Computed values

gaseous C2F⁺, triplet, cation of: fluoroethynyl radical / ωB97X-D3(BJ) / lowest C Hirshfeld atomic charge: 0.32 e / highest net charge on an individual carbon atom from Hirshfeld population analysis: 0.45 e / Hirshfeld charge on F: 0.23 e / minimum stockholder (Hirshfeld) spin population at an individual C atom: 0.87 / highest C Hirshfeld spin population: 0.90 / unpaired spin population on fluorine from Hirshfeld analysis: 0.23